First-principles data

ZrCoNiSi2 (I-4m2, tetragonal), -1% [001] uniaxial strain by AM05 => density of states within about 0.2 eV of the Fermi level 0.747 states/eV per atom, spin polarisation near the Fermi level 7.53 %, largest spin moment on one atom 0.265 μB, energy relative to the unstrained cell 0.673 meV/atom, uniaxial stress, positive in tension -1.735 GPa
thortveitite (Sc2Si2O7), +1.5% isotropic strain within the (100) plane by LDA => energy relative to the unstrained cell 3.507 meV/atom, mean in-plane stress, positive in tension 3.609 GPa
Zr6Al2GaC3 (C2/m, monoclinic), -1% isotropic strain within the (001) plane by optB88-vdW => theoretical band gap 0.00 eV
MgV2O6 (C2/m, monoclinic), +1.6% isotropic strain within the (001) plane by DD-r²SCANH (remark: doubtful: this method may have relaxed the cell to another structure than the given one) => theoretical band gap 5.25 eV
PtCd2 (Fm-3m, cubic) by r²SCAN => formation energy -0.30 eV/atom
Ag2CoSnS4 (I-42m) by LDA (remark: not the ground state) => net magnetic moment 0.37 μB/atom
Cu2TeBr6 (R-3, rhombohedral) by rVV10 (remark: without LO-TO splitting) => highest zone-center phonon frequency 193 cm-1
NiPtCuAl (Pmmm, orthorhombic), lattice parameters set to AgPtCuAl values by PBEsol => density of states within about 0.2 eV of the Fermi level 0.294 states/eV per atom, mean Fermi velocity 4.054 10⁵ m/s, largest spin moment on one atom 0.000 μB